compound, space group, case, functional, remark, "formation energy relative to that of Ir's most stable site (extreme Ti-rich limit, where a native defect costs no energy) [eV]", "formation energy relative to that of Ir's most stable site (extreme Si-rich limit, where a native defect costs no energy) [eV]", formation energy relative to that of Ir's most stable site (chemical potentials midway between their two extremes) [eV]
TiSi2, Fddd, "Ir on the Ti site, a shortest, b intermediate, c longest", DFT-r2SCAN, not checked against measurements, 0.59, 0.00, 0.00